First-principles data

We ran rev-vdW-DF2 on the reaction Zr(CH3CH(CH2)CH3)CpCl2* + H* → ZrCpCl2* + CH3CH(CH3)CH3* on Al-terminated D023-ZrAl3(110) and found that its Zr-C distance in the transition state (breaking bond) is 2.51 Å, its C-H distance in the transition state (forming bond) is 1.57 Å, its magnitude of the transition state's imaginary frequency (rigid slab) is 947 cm-1, its net Bader charge on the adsorbate in the transition state is -1.09 e and its zero-point correction to the forward barrier is 0.00 eV. When gaseous SiOBr2 (name: dibromooxosilicon) is calculated with binary-encounter-Bethe (BEB) theory on G0W0 levels//ωB97X-D3(BJ) (remark: not checked against measurements), the total electron-impact ionization cross section at 12 eV is 0.116 Å², the total electron-impact ionization cross section at 15 eV is 1.68 Å², the total electron-impact ionization cross section at 20 eV is 4.67 Å², the total electron-impact ionization cross section at 30 eV is 8.54 Å², the total electron-impact ionization cross section at 50 eV is 11.6 Å² and the total electron-impact ionization cross section at 70 eV is 12.1 Å². We ran r2SCAN on HSE06 geometries on an Au-on-Sn substitution (Au_Sn) in rutile tin dioxide (space group P4_2/mnm) (charge 0, spin 1/2, about C2h symmetry, nucleus: Sn with 6 O at 2.05 to 2.09 Å, 3.71 Å from the atom with the most spin, mean of 4 alike) (remark: the isotropic part lacks core polarization) and found that its isotropic ¹¹⁹Sn hyperfine coupling a is -18.4 MHz and its axial ¹¹⁹Sn hyperfine coupling b (A∥ = a + 2b) is -1.20 MHz. When the reaction O-InMe2* + O3 → O-InMe(CH2-OOOH)* (oxidant's insertion; following O-H* + InMe3 → O-InMe2* + CH4; the grafted In is bonded to one O and one OH of the surface) on hydroxylated bixbyite In2O3(111), with 3.4 bridging OH per nm² (1.78 nm² cell) is calculated with transition-state theory on RPBE//r2SCAN+rVV10 (remark: not checked against measurements; a higher saddle may lie on the way; a lower path may exist; one determinant describes ozone poorly), the log10 of the rate of crossing the barrier in s⁻¹ (from the gas at 1 Torr, per free site, 100 °C) is -8.4, the log10 of the rate of crossing the barrier in s⁻¹ (from the gas at 1 Torr, per free site, 200 °C) is -6.3, the log10 of the rate of crossing the barrier in s⁻¹ (from the gas at 1 Torr, per free site, 300 °C) is -4.9 and the log10 of the rate of crossing the barrier in s⁻¹ (from the gas at 1 Torr, per free site, 400 °C) is -3.9. When a Zn atom (bonded to 4 O; 3.90 Å from the defect) at interstitial H (charge -1; as H on metal; nearest metals Zn at 1.7 Å, Zn at 1.7 Å, Zn at 2.9 Å, Zn at 3.1 Å and Zn at 3.2 Å) in amorphous oxide of In and Zn in the atomic ratio 1:5 is calculated with LAK on r2SCAN geometries (remark: such values missed their lab check; a learned potential made the glass; usually not the lowest form at this charge), the quadrupole coupling C_Q of ⁶⁷Zn is -26.1 MHz. When the reaction H2O(g) → O(surface) + H2(g) on O adsorbed on clean Au(111), coverage 27.5 nm⁻² (0.87 nm² cell) is calculated with RPBE//r2SCAN+rVV10 (remark: r2SCAN+rVV10 missed its lab check; a rebuilt layer, which a real surface needn't reach), the mean reaction energy (from zero up to this coverage) is 2.62 eV. When the exchange reaction Ta(CH3O)5(g) + SiH2Cl2(g) → Ta(CH3O)4Cl(g) + SiH2ClOCH3(g) is calculated with transition-state theory with Eckart tunneling on ωB97M-V//ωB97X-D3(BJ) (remark: not checked against measurements; overstated, as the saddle lies below the reactants), the log10 of the reaction probability per collision (100 °C, high-pressure limit) is -2.4, the log10 of the reaction probability per collision (200 °C, high-pressure limit) is -3.4, the log10 of the reaction probability per collision (300 °C, high-pressure limit) is -4.1 and the log10 of the reaction probability per collision (400 °C, high-pressure limit) is -4.5. We ran GGA-PBEsol on the band of the scissor of NH2 bonded to Si (4 modes per cell) at the reacting site after the step N-H* + HfCl4 → N-HfCl3* + HCl on β-Si3N4(10-10) with 4.5 NH2/nm² and 4.5 NH/nm² (1.3 nm² cell) (remark: not checked against measurements; the product may have lower forms) and found that its infrared intensity (per cell, field normal to the surface) is 45 km/mol. When Os on Zr's site in monoclinic ZrO2 (space group P21/c) (charge 0, spin 1, about C1 symmetry, nucleus: O with 1 Os at 1.92 Å and 2 Zr at 2.08 to 2.22 Å, 1.92 Å from the atom with the most spin) is calculated with HSE, the principal ¹⁷O hyperfine value (smallest in size) is 7.39 MHz, the principal ¹⁷O hyperfine value (middle in size) is -9.39 MHz, the principal ¹⁷O hyperfine value (largest in size) is -14.8 MHz and the core-polarization part of the isotropic ¹⁷O hyperfine coupling is 8.67 MHz. We ran r²SCAN on an O atom (bonded to 4 In; 2.39 Å from the defect) at an O vacancy with one H 4.1 Å away (charge +1; as H on metal; the missing O was bonded to 4 In; the metals nearest to the vacant site are In at 2.2 Å, In at 2.3 Å, In at 2.5 Å, In at 2.7 Å and Zn at 2.9 Å) in amorphous oxide of In and Zn in the atomic ratio 5:1 (remark: such values missed their lab check; a learned potential made the glass) and found that its quadrupole coupling C_Q of ¹⁷O is 2.43 MHz and its field-gradient asymmetry η is 0.41. When a Ga atom (bonded to 4 O; 2.70 Å from the defect) at interstitial H (charge -1; as H on metal; nearest metals In at 1.8 Å, In at 2.2 Å, Ga at 2.7 Å, Zn at 2.8 Å and Ga at 2.9 Å) in amorphous oxide with a metal composition of In:Ga:Zn = 2:1:2 is calculated with HSE06 on r2SCAN geometries (remark: such values missed their lab check; a learned potential made the glass; usually not the lowest form at this charge), the quadrupole coupling C_Q of ⁷¹Ga is 22.0 MHz. When the reaction HfCl* + 3 F* → Hf vacancy + HfF3Cl(g) at a top Hf atom (originally bonded to 6 F; already out on the surface, 6.3 Å from its lattice site) on F-covered monoclinic HfO2(-111), 18.3 F atoms/nm² (in a rebuilt form of the surface, 1.31 nm² cell) is calculated with RPBE//r2SCAN+rVV10 (remark: not checked against measurements; the surface has many rebuilt forms, and lower ones may exist; the surface is metastable, as it has a lower form), the desorption energy of the etch product is 0.80 eV.